vapor-phase conversion of MoO2Br2 and SiCl(CH3)3 into MoO2BrCl and SiBr(CH3)3 by exchange of ligands; ωB97X-D3(BJ); Mo-Cl distance (new bond, first product): 2.24 Å; Mo-Cl Mayer BO (bond formed, product 1): 1.00; q_Hirshfeld(Mo) in product 1: 0.86 e; Si-Br distance (new bond, second product): 2.24 Å; Mayer bond order between the newly bonded Si and Br atoms in the second product: 1.06; q(Si) (Hirshfeld, second product): 0.37 e
gas-phase proton-transfer reaction MoCl2F4 + HCl → MoCl3F3 + HF; ωB97X-D3(BJ); Mo-Cl distance (new bond, first product): 2.26 Å; Mo-Cl Mayer BO (bond formed, product 1): 1.15; q_Hirshfeld(Mo) in product 1: 0.92 e; H-F distance (new bond, second product): 0.93 Å; Mayer bond order between the newly bonded H and F atoms in the second product: 0.97
transition state for conversion of MoClF3 and HF into MoF4 and HCl by homogeneous vapor-phase protonolysis, triplet path; ωB97X-D3(BJ); bond-breaking Mo···Cl distance: 2.48 Å; MBO of the breaking Mo–Cl bond: 0.68; bond-breaking H···F distance: 1.06 Å; MBO of the breaking H–F bond: 0.60; length of the forming Mo–F bond: 2.10 Å; Mayer bond order between the bond-forming Mo and F atoms: 0.41